Computed values

formula & case & functional & number of vacant As sites left & number of vacant Ga sites left & number of vacant In sites left & number of atoms left out of place (interstitial, shifted or on another element's site) & number of atoms that took a like atom's site & final distance of the struck atom from its site [Å] \\
\hline
As2GaIn & PKA on the Ga sublattice, CuAu-type ordered zincblende, As_4 first-neighbour shell, 144 atoms, T = 0 K, direction about 3° from [-1-1-1] and 68° to the closest bond, passing 2.2 Å from the In atom 3.5 Å ahead, one MD run with a 7.57 eV recoil & r2SCAN molecular dynamics & 0.00 & 1 & 0.00 & 1 & 0.00 & 5.0 \\